DFT results

crystal	space group	case	method	result
Mg₄Sc₆HfZr	I4/mmm, No. 139	-	HSE06	average DOS within approximately ±0.4 eV of the Fermi level 0.721 states/eV per atom; shear modulus (VRH average) 38.50 GPa; E_Hill 94.49 GPa; Mg₂Sc₃Hf–Mg₂Sc₃Zr mixing energy (P4/mmm endmembers as reference) 0.133 meV/atom; polycrystalline Poisson's ratio ν (Hill average) 0.227; longitudinal acoustic velocity (polycrystalline average) 5.411 km s⁻¹
Ag7Cu3	R-3m	neutral Cu vacancy (12-fold site), 40-atom cell	SOGGA	average DOS within approximately ±0.4 eV of the Fermi level 0.288 states/eV per atom
CaYPd₆	P-6m2, No. 187	Yᵢ[0], 24-atom host supercell	optB88-vdW	average DOS within approximately ±0.4 eV of the Fermi level 0.366 states/eV per atom
dinickel germanide (Ni₂Ge)	P6₃/mmc, No. 194	Ga_Ge, 1 of 12 replaced	HISS	average DOS within approximately ±0.4 eV of the Fermi level 0.358 states/eV per atom
La₃Ir₄P₄	Immm, No. 71	-	HSE06	average DOS within approximately ±0.4 eV of the Fermi level 0.253 states/eV per atom
TiMoS2SeTe	Pm	-	OFR2	average DOS within approximately ±0.4 eV of the Fermi level 0.556 states/eV per atom
Pt₂Te₃	R-3m, No. 166	S_Te (site 1 of 3), doped with 16.7% sulfur	rSCAN	average DOS within approximately ±0.4 eV of the Fermi level 0.318 states/eV per atom
Ti₃Al₇	P-1, No. 2	-	PBEsol	average DOS within approximately ±0.4 eV of the Fermi level 0.473 states/eV per atom
CaMg₂₆Sc₁₈Ru₉	P4/mmm, No. 123	-	r2SCAN	average DOS within approximately ±0.4 eV of the Fermi level 0.423 states/eV per atom
LaRu₂Ga₂B	P4/mmm, No. 123	Sn_Ga, 1 of 8 replaced	HISS	average DOS within approximately ±0.4 eV of the Fermi level 0.214 states/eV per atom
Cu₅Si₂S₇	C2, No. 5	-	r2SCAN	average DOS within approximately ±0.4 eV of the Fermi level 0.432 states/eV per atom
HfZr₂MoN₄	P3m1, No. 156	C_N (next to 3 Hf and 3 Mo), 1 of 16 replaced	PBEsol	average DOS within approximately ±0.4 eV of the Fermi level 0.489 states/eV per atom